Nitrogen atoms inserted at random interstitial positions in copper [Fm-3m, #225] (N_defects/N_sites = 5.8/100, static ions, directional average) was studied in r2SCAN + Kubo-Greenwood on PBEsol geometries (remark: not checked against measurements), where its residual (zero-temperature) resistivity equals 60.9 μΩ-cm and its residual electrical resistivity normalized by defect concentration equals 11 μΩ cm per % of sites.
Within r2SCAN + Kubo-Greenwood on PBEsol geometries, randomly placed Al atoms on Li sites in Al3Li [Pm-3m] (5.8 per 100 lattice sites, or 23% of the Li sites, atoms at rest, averaged over directions) (remark: not checked against measurements) is found to have a residual (zero-temperature) resistivity of 8.4 μΩ-cm and a residual electrical resistivity normalized by defect concentration of 1.5 μΩ cm per % of sites.
A random distribution of aluminum vacancies in rhodium aluminide [Pm-3m, #221] (c = 2.8/100 per lattice site, or 6% relative to Al sites only, static ions, directional average) was studied in r2SCAN + Kubo-Greenwood on PBEsol geometries (remark: not checked against measurements; the extrapolation to zero broadening is over 20% unsure), where its residual (zero-temperature) resistivity equals 11.6 μΩ-cm and its residual electrical resistivity normalized by defect concentration equals 4.1 μΩ cm per % of sites.
Randomly placed Cu atoms on Al sites in CuAl2 [I4/mcm] (6.2 per 100 lattice sites, or 9% of the Al sites, atoms at rest, averaged over directions) was studied in LDA + Kubo-Greenwood on PBEsol geometries (remark: not checked against measurements), where its residual (zero-temperature) resistivity equals 10.3 μΩ-cm and its residual electrical resistivity normalized by defect concentration equals 1.7 μΩ cm per % of sites.
Within r2SCAN + Kubo-Greenwood on PBEsol geometries, amorphous solid Cu65C35 (melt-quenched, static structure) (remark: this method missed its lab check on glasses; the cells have too few levels near the Fermi level for a sure extrapolation; the true value may be far higher, owing to localization; some light atoms bonded to each other; not fully relaxed; a learned potential made the glass) is found to have a residual electrical resistivity ρ_res of 341 μΩ-cm.
Within r2SCAN + Kubo-Greenwood on PBEsol geometries, amorphous solid Mo65C35 (melt-quenched, static structure) (remark: this method missed its lab check on glasses; some light atoms bonded to each other; a learned potential made the glass) is found to have a residual electrical resistivity ρ_res of 139 μΩ-cm.
Within LDA + Kubo-Greenwood on PBEsol geometries, random substitution of tungsten by aluminum in ditungsten nitride [I4_1/amd, #141] (c = 12.0/100 per lattice site, or 18% relative to W sites only, static ions, directional average) (remark: not checked against measurements) is found to have a residual (zero-temperature) resistivity of 133 μΩ-cm and a residual electrical resistivity normalized by defect concentration of 11 μΩ cm per % of sites.
Within LDA + Kubo-Greenwood on PBEsol geometries, oxygen atoms inserted at random interstitial positions in iridium monosilicide [Pnma, #62] (N_defects/N_sites = 6.0/100, static ions, directional average) (remark: not checked against measurements; the true value may be far higher, owing to localization; part may come from the host's own distortion) is found to have a residual (zero-temperature) resistivity of 282 μΩ-cm and a residual electrical resistivity normalized by defect concentration of 47 μΩ cm per % of sites.
Within PBEsol + Kubo-Greenwood, a random distribution of silicon vacancies in cobalt disilicide [Fm-3m, #225] (c = 5.8/100 per lattice site, or 9% relative to Si sites only, static ions, directional average) (remark: not checked against measurements) is found to have a residual (zero-temperature) resistivity of 111 μΩ-cm and a residual electrical resistivity normalized by defect concentration of 19 μΩ cm per % of sites.
Within r2SCAN + Kubo-Greenwood on PBEsol geometries, random substitution of tantalum by aluminum in tantalum nitride [Fm-3m, #225] (c = 2.9/100 per lattice site, or 6% relative to Ta sites only, static ions, directional average) (remark: not checked against measurements; unreliable and perhaps mostly an artifact, as the method gives even the perfect crystal a sizable resistivity; the perfect host distorts too; part may come from the host's own distortion) is found to have a residual (zero-temperature) resistivity of 44.5 μΩ-cm and a residual electrical resistivity normalized by defect concentration of 15 μΩ cm per % of sites.
Randomly placed Al atoms on Cu sites in CuAl [C2/m] (6.0 per 100 lattice sites, or 12% of the Cu sites, atoms at rest, averaged over directions) was studied in LDA + Kubo-Greenwood on PBEsol geometries (remark: not checked against measurements; the extrapolation to zero broadening is over 20% unsure), where its residual (zero-temperature) resistivity equals 17.2 μΩ-cm and its residual electrical resistivity normalized by defect concentration equals 2.9 μΩ cm per % of sites.
Within PBEsol + Kubo-Greenwood, nitrogen atoms inserted at random interstitial positions in cobalt monosilicide [P2_13, #198] (N_defects/N_sites = 6.2/100, static ions, directional average) (remark: not checked against measurements; unreliable and perhaps mostly an artifact, as the method gives even the perfect crystal a sizable resistivity; the host has few or slow carriers, so it may be off severalfold; run without spin, though such a defect may be magnetic) is found to have a residual (zero-temperature) resistivity of 402 μΩ-cm and a residual electrical resistivity normalized by defect concentration of 64 μΩ cm per % of sites.
Within r2SCAN + Kubo-Greenwood on PBEsol geometries, oxygen atoms inserted at random interstitial positions in ruthenium aluminide [Pm-3m, #221] (N_defects/N_sites = 6.1/100, static ions, directional average) (remark: not checked against measurements) is found to have a residual (zero-temperature) resistivity of 44.6 μΩ-cm and a residual electrical resistivity normalized by defect concentration of 7.3 μΩ cm per % of sites.
Hydrogen atoms inserted at random interstitial positions in nickel monosilicide [Pnma, #62] (N_defects/N_sites = 3.1/100, static ions, directional average) was studied in LDA + Kubo-Greenwood on PBEsol geometries (remark: not checked against measurements; the extrapolation to zero broadening is over 20% unsure; may be somewhat high, as the method gives the perfect crystal a resistivity too), where its residual (zero-temperature) resistivity equals 3.4 μΩ-cm and its residual electrical resistivity normalized by defect concentration equals 1.1 μΩ cm per % of sites.
Within PBEsol + Kubo-Greenwood, randomly placed interstitial H atoms in Ti [P63/mmc] (3.1 per 100 lattice sites, atoms at rest, averaged over directions) (remark: not checked against measurements; the extrapolation to zero broadening is over 20% unsure; unreliable and perhaps mostly an artifact, as the method gives even the perfect crystal a sizable resistivity) is found to have a residual (zero-temperature) resistivity of 19.0 μΩ-cm and a residual electrical resistivity normalized by defect concentration of 6.1 μΩ cm per % of sites.
Within PBEsol + Kubo-Greenwood, a random distribution of rhodium vacancies in rhodium silicide [Pnma, #62] (c = 6.0/100 per lattice site, or 12% relative to Rh sites only, static ions, directional average) (remark: not checked against measurements; the true value may be far higher, owing to localization; the host has few or slow carriers, so it may be off severalfold) is found to have a residual (zero-temperature) resistivity of 317 μΩ-cm and a residual electrical resistivity normalized by defect concentration of 53 μΩ cm per % of sites.